DFT results

Formula, Symmetry, Case, Functional, Remark, Result, observed
Mg4HfSiO8, F-43m, -, DFT (LDA), doubtful: it includes the strain energy of another functional's geometry, ΔH_f -3.23 eV atom⁻¹, -
B1 Co1 Fe1, Ima2, ε_biax = -2% in the (001) plane, DFT-PBE, -, density of electronic states g(E) within roughly 0.2 eV on either side of the Fermi level 0.691 states/eV per atom; spin polarization near the Fermi level -19.89 %; highest spin moment of any atom 2.057 μB; mean in-plane stress (negative in compression) -9.172 GPa, -
BaCaMoWO8, I-4, -, DFT-PBEsol, -, V/N 14.7 Å3/atom, -
Mg2 O4 Ti1, P4122, ε_biax = -3% in the (001) plane, rigid-ion Morse (force field), -, V/N 10.7 Å3/atom, -
Al1 Cu1 O6 Ti2, R3, "(0001) in-plane biaxial strain of -2.25%, no out-of-plane cell relaxation", DFT-r2SCAN, -, mean distance to the closest neighbouring atom 1.875 angstrom; minimum distance from Al to its nearest neighbors 1.863 angstrom; longest center-to-vertex distance in the Al coordination polyhedron 1.935 angstrom, -
PbCaRu2O6, I-42m, -, MACE-MPA-0 (machine-learned potential), -, lowest zone-center optical phonon frequency (negative if imaginary) -129.3 1/cm, -
Ba2 O6 Ta1 Ti1, P4/mmm, ε_biax = +0.5% in the (001) plane, DFT-PBEsol, -, density of electronic states g(E) within roughly 0.2 eV on either side of the Fermi level 0.216 states/eV per atom; strain energy per atom 0.632 meV atom⁻¹; mean in-plane stress (negative in compression) 1.914 GPa, -
Nb1 S1 Se1, -, sheet, DFT-r2SCAN, -, density of electronic states g(E) within roughly 0.2 eV on either side of the Fermi level 0.917 states/eV per atom, -
wurtzite BN, -, +1.5% [11-20] uniaxial strain, DFT-PBEsol, -, average transverse strain -0.146 %, -
zinc-blende ZnS, -, -, GW (G0W0 from PBE), -, theoretical electronic band gap 3.36 eV, "band gap = 3.84 eV (β, zincblende)"
O6 Sn1 Sr2 Ti1, P4/mmm, -, DFT-PBEsol, -, V/N 12.6 Å3/atom, -
ordered In0.5Al0.5, Cmmm, -, DFT-PBEsol, -, density of electronic states g(E) within roughly 0.2 eV on either side of the Fermi level 0.465 states/eV per atom; mean Fermi velocity ⟨v_F⟩ 14.47 10⁵ m/s, -